Computed values

Crystal  Space group  Theory  Density of states within about 0.4 eV of the Fermi level [states/eV per atom]
Sc2Si3Ge3  C2/m  HSE06 hybrid DFT  0.292